Calculated properties

formula; system; theory; result; lab value
gold(I) bromide; freestanding sheet; revPBE+D3(BJ); "hole conductivity effective mass (directional harmonic mean) 0.406 m_0; in-plane ⟨Y_2D⟩ 12.91 N/m"; -
moissanite-6H (silicon carbide); started as P63mc (form 2); HSE06 hybrid DFT; computed bandgap 2.98 eV; band gap 2.9 eV (6H, 298 K)